{"compound": "Hf5Sb3", "space_group": "I4/mcm", "method": "r²SCAN", "ΔE_f [eV atom⁻¹]": -0.6}
{"compound": "Li5IrPd4In6", "space_group": "F-43m", "method": "r2SCAN+rVV10", "ΔE_f [eV atom⁻¹]": -0.5}
{"compound": "MnP-type iron(III) phosphide", "method": "r²SCAN", "ΔE_f [eV atom⁻¹]": -0.5, "experiment": "formation enthalpy = -28 kcal/mol, or -0.607 eV/atom (298 K)"}
{"compound": "Ag2GeS3", "space_group": "#36", "method": "r²SCAN", "ΔE_f [eV atom⁻¹]": -0.3, "experiment": "formation enthalpy = -198 kJ/mol (298 K, EMF)"}
{"compound": "SnGe7Te8", "space_group": "#160", "method": "r2SCAN+rVV10", "ΔE_f [eV atom⁻¹]": -0.1}
{"compound": "BiIF2", "space_group": "P3m1", "method": "r²SCAN", "ΔE_f [eV atom⁻¹]": -1.8}
{"compound": "Na2Pd3Pt3GeSi3", "space_group": "#8", "method": "r²SCAN", "ΔE_f [eV atom⁻¹]": -0.7}
{"compound": "KCuS", "space_group": "#62", "method": "r²SCAN", "ΔE_f [eV atom⁻¹]": -0.9}